| crystal | space group | system | method | surface energy [J/m²] |
|---|---|---|---|---|
| trigonal Bi2 Ca1 Mg2 (11-20) surface | P-3m1, trigonal | thickness t = 7.1 Å | GGA-PBE | 0.60 |
| CoNi2Si6 | P-3m1 | (10-10) surface, 9.8 Å film | PET-OMat-S (machine-learned potential) | 1.48 |
| cubic ZrN (001) surface | - | thickness t = 6.8 Å | GGA-PBEsol | 1.62 |
| Nb3Sn | Pm-3m | (111) surface, 9.6 Å film | PET-OMat-S (machine-learned potential) | 1.56 |